DFT results

initially clean Cu(110) after adsorption of 2.8 H atoms per nm², 0.72 nm² supercell / r2SCAN+rVV10 / number of back bonds broken in the simulation cell: 0.0